Calculated properties

crystal; theory; remark; result
Ti(10-10)–ML HfS2 interface; r2SCAN+rVV10 with HSE06 band edges; "the sheet didn't stay whole; this method failed a lab check: a barrier's change between two contacts, against spectra"; "electron barrier height 0.584 eV; hole barrier height 1.47 eV"
bcc Li(100) on CsCl-type SmRh(100), fit 4; r2SCAN+rVV10; -; "work per unit area to separate the interface into two free surfaces 2.59 J/m^2; shortest nearest-neighbor distance across the interface 2.71 Å; contact potential difference V_CPD -1.12 eV"